cubic CeO2 (space group Fm-3m), fluorite, sheared on the (001) plane in the [100] direction, all other stresses relaxed to zero | HSE06 on r2SCAN geometries (remark: past the first instability in r2SCAN; on a coarse k-mesh that may miss the band edges) | band gap (at r2SCAN's highest stress): 3.68 eV
oxygen-deficient ferroelectric o-phase HfO2 (Pca2_1), uncompensated, O-site vacancy fraction 1.56%, (001) film at 0% biaxial strain (Hf32O63 cell), homogeneous polar-to-reversed-polar path via tetragonal symmetry | DFT-PBEsol (remark: the same calculation in r2SCAN+rVV10 missed its lab check; real films switch at far lower fields) | intrinsic coercive field from the path's steepest slope (forward): 17.9 MV/cm | intrinsic coercive field from the path's steepest slope (backward): 17.9 MV/cm
fully dehydroxylated α-quartz SiO2(0001) surface terminated by siloxane bridges, reaction NH3 → NH2* + H* (dissociative adsorption), calculated in a cell of 1.44 square nanometers | r2SCAN+rVV10 | zero-point correction to the adsorption energy before reaction: 0.12 eV
an O vacancy with added 2 H near the interface of Si4O5N2 on Si(001), 0.6 Å into the Si from interface 2 | DFT-HSE06 (remark: one site in one model; this method missed its lab check) | isotropic Si-29 hyperfine coupling of the atom with the most spin (charge state +1): -509.7 MHz
an extra Ca atom in amorphous Si2N2O, charge 0, mean over cells | HSE06 on r2SCAN geometries (remark: not checked against measurements; a learned potential made the glass; the guest binds to a flaw of the glass in some cells; a lower path may be missing; the glass settles at the lowest site, which raises the barrier) | barrier to migrate 10 Å from its lowest site: 3.60 eV
amorphous In-Ga-Zn oxide (In:Ga:Zn = 1:4:1), Ga atom (bonded to 4 O and 1 H; to 5 O without the defect; 1.77 Å from the defect) at an O vacancy holding two H (charge 0; as two H on metals; the missing O was bonded to 1 In, 1 Ga and 1 Zn; nearest metals Zn at 2.1 Å, Ga at 2.2 Å, In at 2.6 Å, Ga at 2.8 Å and Zn at 3.1 Å) | DFT-r2SCAN (remark: not checked against measurements; a learned potential made the glass; with the core hole its sign may differ) | initial-state Ga 1s binding-energy shift (relative to its element's mean in the defect-free film): 0.21 eV | initial-state Ga 1s binding-energy shift (relative to the same atom without the defect): 0.27 eV
silicon-rich hydrogenated amorphous silicon nitride (SiN:H) with 13% H (modelled as Si52N56H16), reaction Si-Si + H2 → Si-H + H-Si of one molecule with one Si-Si bond, at one 2.43 Å bond picked as typical, with the attacked Si bonded to 1 H, 2 N and 1 Si, and the leaving Si to 3 N and 1 Si at angles of 91°, 98° and 145° to the bond | r2SCAN on r2SCAN+rVV10 geometries (remark: the same calculation in r2SCAN+rVV10 missed its lab check on reaction energies; the glass is a bond-switching model) | reaction energy (from the free gas and the empty glass, negative if favourable): 0.09 eV
HfO2 (space group Pca21), Sc on Hf's site next to Ta on Hf's site, charge -1, spin 1/2, about C1 symmetry, nucleus: Hf with 7 O at 2.04 to 2.25 Å, 3.51 Å from the atom with the most spin | DFT-HSE06 (remark: the electron may be partly the host's own) | net spin on the atom (in its Voronoi cell): 0.004 electrons | net d spin on the atom (in its PAW sphere): 0.003 electrons
In-Zn-O in the amorphous phase (In:Zn at. ratio 2:1), O atom (bonded to 3 In; to 3 In and 1 Zn without the defect; 2.67 Å from the defect) at an O vacancy holding two H (charge 0; as two H on metals; the missing O was bonded to 4 In; nearest metals In at 2.1 Å, In at 2.3 Å, In at 2.4 Å, In at 2.8 Å and Zn at 3.7 Å) | HSE06 on r2SCAN geometries (remark: such values missed their lab check; a learned potential made the glass) | quadrupole coupling C_Q of ¹⁷O: 5.08 MHz
amorphous CaMgSi2O6, reaction Mg-O + NH3 → Mg-NH2 + H-O of one molecule with one Mg-O bond, at one 1.99 Å bond picked as typical, with the attacked Mg bonded to 5 O, and the leaving O to 1 Si, 1 Mg and 1 Ca at angles of 101° and 114° to the bond | PBE0-D3(BJ) on r2SCAN+rVV10 geometries (remark: barely checked against measurements; a learned potential made the glass; other bonds change too; probably about 0.2 eV too low, to judge by coupled cluster on molecules; the search is unsure in glasses with a metal; the product is barely a minimum) | transition-state energy (relative to the free gas and the empty glass): 1.77 eV
(V_O + N) near the interface of amorphous SiO2 with overlying monoclinic HfO2(001), 0.7 Å from interface 1, on the monoclinic HfO2 side | DFT-HSE06 (remark: one site in one model) | net spin moment (charge state +2): 1 μB | length of the N atom's shortest bond, to O (charge state +2): 1.345 Å | intrinsic atomic orbital (IAO) charge of the N atom (charge state +2): -0.31 e | largest Hirshfeld spin of one atom, on N (charge state +2): 0.61 μB
a free-standing (111) film of 10 cation layers cut from polar orthorhombic (Pca21) Hf0.5Zr0.5O2, polar axis c, Hf and Zr in alternate planes, with 1 × (F⁻ added on the positive face and O replaced by F on the negative face) per 45 Å² cell | r2SCAN+rVV10 (remark: not checked against measurements) | mean cation Bader charge in cation layer 1 (counted from the polarization's positive face): 2.66 e | mean cation Bader charge in cation layer 2 (counted from the polarization's positive face): 2.67 e | mean cation Bader charge in cation layer 3 (counted from the polarization's positive face): 2.67 e | mean cation Bader charge in cation layer 4 (counted from the polarization's positive face): 2.67 e | mean cation Bader charge in cation layer 5 (counted from the polarization's positive face): 2.67 e | mean cation Bader charge in cation layer 6 (counted from the polarization's positive face): 2.67 e
monoclinic ZrO2 (space group P21/c), C on O's site next to Si on Zr's site, in its lowest form at each charge | DFT-r2SCAN (remark: the supercell may bias an open shell's anisotropy; not checked against measurements) | lowest principal value of the elastic dipole (positive if it expands the crystal) (charge +3, Fermi level at the valence band top): -4.2 eV | middle principal value of the elastic dipole (positive if it expands the crystal) (charge +3, Fermi level at the valence band top): -0.3 eV | highest principal value of the elastic dipole (positive if it expands the crystal) (charge +3, Fermi level at the valence band top): 6.6 eV
β-Ga2O3, Ca_{Ga}, Ga site, CN = 6 (O), d_avg = 2.00 Å, M = 1 μB (q = 0), 0 μB (q = -1) | DD-r2SCAN + one-dimensional multiphonon theory with HSE06 coupling (remark: the carrier changes its orbital on the way; the host also self-traps holes; from an extrapolated curve; near or past the s-wave limit, so it only shows fast capture; such values missed their lab check badly, and real capture can be far faster) | direct multiphonon capture cross-section at 300 K (hole capture at charge -1): 9.1e-13 cm²
cubic MgO (space group Fm-3m), (B_{Mg} + N_{O}) complex, charge 0, atom: N with 1 B at 1.41 Å and 5 Mg at 2.12 to 2.28 Å, part of the defect | PBEsol ΔSCF on r2SCAN geometries (remark: such values missed their lab check) | core-level N 1s binding-energy shift (relative to N on O's site at charge -1): 2.31 eV
Cl_i in a-In-Ga-Zn-O (In:Ga:Zn = 1:3:2) | HISS (remark: a learned potential made the glass; not checked against measurements; a lower hop is often missed; one hop doesn't show how mobile it is) | standard deviation over sites of the lowest single-hop barrier (charge -1, Cl moves to another place): 0.71 eV